{"formula": "LuYO2(O2)", "sg": "Cm", "xc": "r²SCAN", "enthalpy of formation [eV per atom]": -3.21}
{"formula": "GaNbO4", "sg": "C2/m", "case": "Ga antisite on the Nb site", "xc": "r2SCAN with HSE06 band edges", "E_ZPL (electron capture, initial charge -1) [eV]": 2.72, "E_rel (e⁻ capture at q = -1) [eV]": 1.28, "⟨ħω⟩ (e⁻ capture, initial q = -1) [meV]": 50, "lower bound on the HR factor for electron capture at charge -1": 25.8, "classical barrier height Eb for radiationless electron capture at defect charge -1 [eV]": 0.41, "PL peak position for radiative electron capture by the -1 charge state [eV]": 1.44}
{"formula": "Ta6Mo5Mn(101) surface", "sg": "Immm", "case": "outermost layer MoMn, subsurface 2 Ta and, on the other side, outermost layer 2 Ta, subsurface 2 Mo, 2 Ta and 2 Mo", "xc": "r²SCAN", "average surface energy of the two slab faces [J/m2]": 3.05, "average tensile surface stress (τ11 + τ22)/2 [N/m]": 2.7}
{"formula": "Ruddlesden-Popper Sr2TiO4", "sg": "I4/mmm", "case": "self-trapped electron", "xc": "r²SCAN", "remark": "no self-trapped carrier was found", "trapping energy [eV]": 0.00}